First-principles data

## Ga1 In1 O4 Zn1 (P2/m, no. 10), complex of a Zn-on-Ga antisite defect and a Zn-on-Ga antisite defect, Ga and Zn ordered in rows, charge +1, spin 3/2, about Cs symmetry, nucleus: In with 6 O at 2.16 to 2.23 Å, 3.14 Å from the atom with the most spin
HSE06 results
remark: the isotropic part lacks core polarization
¹¹⁵In isotropic hyperfine constant: -11.4 MHz
b(¹¹⁵In) (A∥ = a + 2b): -0.18 MHz

## bixbyite In2O3 (Ia-3), Zn on In's site, charge +1, spin 1, on the In site with 6 O at a mean 2.19 Å, about C2 symmetry, nucleus: In with 6 O at 2.13 to 2.29 Å, 4.79 Å from the atom with the most spin, mean of 2 alike
r2SCAN on HSE06 geometries results
remark: a lower, rearranged state exists; the isotropic part lacks core polarization
¹¹⁵In isotropic hyperfine constant: -36.0 MHz
b(¹¹⁵In) (A∥ = a + 2b): 1.04 MHz